Simulation summary

r²SCAN+U predicts that CoO5PZn (space group P-1, #2) has a mean-field ordering temperature of 671 K, a Curie–Weiss temperature of -677 K, a magnon bandwidth of 87 meV and a max. magnon speed of 45 km s⁻¹.
r2SCAN gives K2CoSe2 (space group Ibam) a mean-field ordering temperature of 394 K, a Curie–Weiss temperature of -381 K, a magnon bandwidth of 75 meV and a max. magnon speed of 36 km s⁻¹.
r2SCAN gives FrMnP (space group P4/nmm, #129) a mean-field ordering temperature of 1130 K, a Curie–Weiss temperature of -2280 K, a magnon bandwidth of 132 meV and a minimum spin-wave velocity of 10 km s⁻¹.
r²SCAN+U gives Fe2Al4Si5O18 (space group Cccm) a mean-field ordering temperature of 2.4 K, a Curie–Weiss temperature of -2.6 K, a magnon bandwidth of 0.32 meV, a max. magnon speed of 0.22 km s⁻¹ and a minimum spin-wave velocity of 0.02 km s⁻¹.
r2SCAN predicts that Sr2RhTeO6 (space group C2/m) has a mean-field ordering temperature of 50 K, a Curie–Weiss temperature of -50 K, a magnon bandwidth of 26 meV and a max. magnon speed of 21 km s⁻¹.
r²SCAN+U+rVV10 gives PbCu6O2(SeO3)2Cl5 (space group C2/m) a mean-field ordering temperature of 122 K, a Curie–Weiss temperature of -36 K, a magnon bandwidth of 62 meV, a max. magnon speed of 5.4 km s⁻¹ and a minimum spin-wave velocity of 3.1 km s⁻¹.
r2SCAN gives AuRu(SO4)2 (space group P-1) a mean-field ordering temperature of 80 K, a Curie–Weiss temperature of -84 K, a magnon bandwidth of 42 meV and a max. magnon speed of 33 km s⁻¹.
r²SCAN+U+rVV10 predicts that KTiVBr6 (space group C2/c) has a mean-field ordering temperature of 33 K and a Curie–Weiss temperature of 20 K.
r²SCAN+rVV10 gives C16H12Cl2CoN8 (space group P-1, #2) a mean-field ordering temperature of 3.4 K, a Curie–Weiss temperature of 3.4 K and a magnon bandwidth of 1.2 meV.
r²SCAN+U+rVV10 gives Cl4CrIn (space group C2/c, #15) a mean-field ordering temperature of 39 K, a Curie–Weiss temperature of 39 K and a magnon bandwidth of 14 meV.
r²SCAN+U+rVV10 gives Br6Cs2MoNa (space group Fm-3m, #225) a mean-field ordering temperature of 5.0 K, a Curie–Weiss temperature of -15 K, a magnon bandwidth of 1.7 meV and a max. magnon speed of 1.4 km s⁻¹.
r²SCAN+U gives Mg3Mn5O4(BO3)4 (space group P1) a mean-field ordering temperature of 165 K, a Curie–Weiss temperature of -37 K and a magnon bandwidth of 34 meV.